Computed values

With LDA, we obtain for Ga4PN2Sb (Pm) an energy of formation of -0.27 eV per atom.
Calculations on GaMgPt2 (P4/mmm) with r2SCAN (remark: doubtful) yield a mean Fermi velocity of 8.060 10⁵ m/s.
Calculations on W2TiO8 (C2/m) with LDA yield a calculated band gap of 2.25 eV.
Calculations on InYCO (R-3m) with r2SCAN yield a lowest optical phonon at the zone centre (negative if imaginary) of 67.09 cm⁻¹.
With r2SCAN, we obtain for Al3PAs2 (P3m1) (-1% uniaxial strain along [1-100]) a lowest optical phonon at the zone centre (negative if imaginary) of 72.42 cm⁻¹, a mean lattice thermal conductivity at 300 K of 61.32 W/(m K), a lattice thermal conductivity across the c axis at 300 K of 68.32 W/(m K), a lattice thermal conductivity along the c axis at 300 K of 47.32 W/(m K) and a mean lattice thermal conductivity at 300 K with a single isotope of each element of 61.32 W/(m K).
With AM05, we obtain for ordered Rb0.5K0.5BiF4 (C2/m) (remark: doubtful) a mean electron mass of 1.30 electron masses.
With PBEsol, we obtain for HfSeH2 (R3m) (-2.25% biaxial strain in the (0001) plane) a volume of 11.2 Å³ per atom.
Calculations on NaCl-type ScSe ((110) plane strained biaxially by +1.5%, remaining dimensions unchanged) with LDA (remark: without LO-TO splitting) yield a top optical phonon of 247 cm⁻¹.
Calculations on GaCo2LiO4 (I-42m) with SCAN+rVV10 (remark: doubtful: it includes the strain energy of another functional's geometry) yield an energy of formation of -1.74 eV per atom.
With r2SCAN, we obtain for BiAgSr (P-6m2) a density of states within about 0.2 eV of the Fermi level of 0.157 states/eV per atom and a mean Fermi velocity of 3.879 10⁵ m/s.
With r2SCAN, we obtain for Zr4WCr (P4/mmm) (on the lattice of Ta4WCr) (remark: without LO-TO splitting) a top optical phonon of 247 cm⁻¹.
With MACE-MPA-0 (machine-learned potential), we obtain for Al2VTa (P4/mmm) a shear modulus (Hill average) of 41.89 GPa, a Young's modulus (Hill average) of 116.2 GPa, an elastic constant C11 of 299.8 GPa, an elastic constant C12 of 86.05 GPa, an elastic constant C13 of 141.2 GPa and an elastic constant C33 of 206.8 GPa.
With r2SCAN, we obtain for Mo5Ru2Nb (I4/mmm) a volume of 15.4 Å³ per atom.
Calculations on TlSiS3 (P-31m) with SOGGA (remark: doubtful) yield a mean electronic relative permittivity of 9.828 and a long-wavelength refractive index (mean over directions) of 3.135.
Calculations on NiRuNbMg (F-43m) with LDA (remark: without LO-TO splitting) yield a top optical phonon of 329 cm⁻¹.
Calculations on Zn4Ag2Rh (I4/mmm) with r2SCAN yield a volume of 16.0 Å³ per atom.